HISS run on C vacancy near the interface of SiO2 on 4H-SiC(11-20), 0.8 Å into the 4H-SiC from interface 2, at a site bonded to 1 O + 3 Si (remark: one site in one model; a metastable level in HSE06; the defect moves or rebonds away from this site; includes a wider rearrangement of the stack; the same calculation in HSE06 missed its lab check) finished: Et − Ev (+1/0), 4H-SiC = 2.45 eV
HSE06-D3//r²SCAN+rVV10 run on Ta(NMe2)5 adsorbed on fluorinated monoclinic ZrO2(-111), with 18.0 F per nm², coverage 0.75 per nm², intact (remark: not checked against measurements; the surface is metastable, as it has a lower form; a bond of the surface opens) finished: binding energy to the surface (negative if bound) = -1.88 eV